DFT results

AgCuAl$_2$ (P-6m2, #187), under biaxial strain of -0.5% in the (0001) plane by DFT-PBEsol -> strain normal to the (0001) plane 0.291 %